Calculated properties

Formula, Symmetry, System, Functional, Result
Hf2Si3C5, P3m1, -, r2SCAN, hole conductivity effective mass (directional harmonic mean) 2.044 m₀
KLaRuO4, I4mm, +4.5% biaxial strain in the (001) plane, PBEsol, a 4.028 Å; c-axis length 12.17 Å; theoretical density 5.772 g/cm3; mean nearest-neighbour distance 2.100 Å; smallest first-neighbour distance of potassium 2.422 Å; distance from K to its farthest first-shell neighbor 2.868 Å